formula, space group, method, formation energy [eV/atom], lab value
KNbF₆ (potassium hexafluoroniobate), "P4₂/mcm, no. 132", r2SCAN, -3.40, -
MnMo2I8, C2/m, r2SCAN+U+rVV10, -0.48, -
V₂CuNa₂F₁₄, "P-1, no. 2", r2SCAN+U+rVV10, -2.73, -
HgTe (mercury telluride), "P2/c, no. 13", r2SCAN+rVV10, -0.13, HgTe (F-43m): formation enthalpy -33.9 kJ/mol (298 K)
V₂HfLi₂O₅, "P-1, no. 2", r2SCAN, -2.70, -
BiLuTe₃, "R3m, no. 160", r2SCAN+rVV10, -0.89, -
MoTaSr₂O₆, "P4/mbm, no. 127", r2SCAN, -2.95, -
TcMn₂RbN₄, "I-42m, no. 121", r2SCAN+rVV10, -0.26, -